DFT results

evGW0@r2SCAN gives rhombohedral YCd2AsO6 (space group R3, #146) a theoretical direct band gap of 3.870 eV. r2SCAN+D4 gives Ga3Al2AsSb4 (space group Imm2) (+0.75% uniaxial strain along [010]) a theoretical direct band gap of 0.622 eV.